Calculated properties

- AgAu2Sn [Pmm2], +3.6% uniaxial strain along [010]: r²SCAN (remark: doubtful: the k-mesh, or the interpolation on it, may be too coarse) energy relative to the unstrained cell 3.344 meV/atom, uniaxial stress, positive in tension 0.788 GPa
- Sr2Mn2O5 [Pbam], +1.5% biaxial strain in the (010) plane, other dimensions held: MACE-MPA-0 (machine-learned potential) (remark: not the ground state) energy relative to the unstrained cell 3.943 meV/atom, mean in-plane stress, positive in tension 3.067 GPa
- MnFe [P4/nmm], +1.5% biaxial strain in the (001) plane, other dimensions held: MEAM (force field) energy relative to the unstrained cell 5.285 meV/atom, mean in-plane stress, positive in tension 4.517 GPa
- RbLuSe2 [R-3m], +2.25% shear strain between [11-20] and [1-100]: SevenNet-0 (machine-learned potential) energy relative to the unstrained cell 1.031 meV/atom, shear stress 0.496 GPa
- LiAlPI [P6_3mc], -2% biaxial strain in the (0001) plane: GGA-PBEsol energy relative to the unstrained cell 4.316 meV/atom, mean in-plane stress, positive in tension -1.369 GPa
- TaVO5 [Pmn2_1], +0.8% biaxial strain in the (010) plane: PET-OMAD-S+D3(BJ) (machine-learned potential) energy relative to the unstrained cell 1.614 meV/atom, mean in-plane stress, positive in tension 2.551 GPa
- Mg2ZnO3 [Immm], -1% biaxial strain in the (010) plane: rigid-ion Morse (force field) energy relative to the unstrained cell 2.037 meV/atom, mean in-plane stress, positive in tension -3.583 GPa
- Hf2ZrTiO8 [Cm], -3% biaxial strain in the (010) plane: SevenNet-0 (machine-learned potential) energy relative to the unstrained cell 25.92 meV/atom, mean in-plane stress, positive in tension -10.53 GPa